Computed values

When Hg replacing Cu in chalcopyrite InCuSe₂ in #122 (substituted fraction x = 1/8) is calculated with DFT-r2SCAN, the substitutional energy is 1.20 eV.
When Cd4LaZn in Pmma is calculated with DFT-r2SCAN, the average DOS within approximately ±0.4 eV of the Fermi level is 0.372 states/eV per atom.
We ran HISS+SOC on perovskite HfSrS₃(100) (film 7.0 angstroms in thickness) and found that its IP is 6.96 eV.
When the (110) surface of Cd2OSe in I-42d (5.9 Å film) is calculated with DFT (LDA), the calculated minimum direct band gap is 0.982 eV.